Simulation summary

When HgCaF4 (Cmmm, orthorhombic) is calculated with GGA-PBEsol, the heat of formation is -2.64 eV per atom. When ordered Sn0.375Si0.625 (Cmm2, orthorhombic) (-1% uniaxial strain parallel to [100]) is calculated with GFN1-xTB (tight binding), the strain energy Es is 1.032 meV per atom and the σ_uniaxial (tensile > 0) is -1.005 GPa.